At the DFT-r2SCAN level, a Zn atom (neighbours O at 1.94, 1.95 and 2.00 Å; nearest metal Zn at 2.51 Å; 2.19 Å from the defect) at an O vacancy holding one H (charge 0; as H on metal; the missing O was bonded to 5 Zn; nearest metals Zn at 2.0 Å, Zn at 2.2 Å, Zn at 2.2 Å, Zn at 2.4 Å and Zn at 2.5 Å) in amorphous gallium-zinc oxide (1:5 Ga:Zn) (remark: not checked against measurements; a learned potential made the glass; it may ionize in a larger cell; the isotropic part lacks core polarization; this form is never the stable one in HSE06) shows an isotropic HFCC of ⁶⁷Zn of 216 MHz, a ⁶⁷Zn hyperfine tensor eigenvalue closest to zero of 205 MHz, a ⁶⁷Zn HFC tensor principal value of intermediate magnitude of 210 MHz and a ⁶⁷Zn hyperfine tensor eigenvalue of greatest magnitude of 233 MHz.